Calculated properties

Compound & Space group & Theory & Computed smallest direct band-gap energy E$_g$,dir [eV] \\
\hline
CaPbCdCl$_6$ & P$\bar{6}$ & r²SCAN+rVV10 & 3.69 \\
normal spinel Mg2TiO4 & Fd-3m & HSE & 6.30 \\
Mn3Se2S & P-62m & HSE & 2.72 \\
Rb$_2$TlLu(PO$_4$)$_2$ & P$\bar{3}$m1 & HSE & 5.42 \\
RbSnF$_3$ & R$\bar{3}$ & HSE & 5.03 \\
Lu$_2$AuO$_2$I$_3$ & P$\bar{1}$ & HSE & 3.39 \\
MgSO4 & Cmcm & HSE & 7.87 \\
double perovskite Sr$_2$CoTeO$_6$ & - & r²SCAN+U & 2.49 \\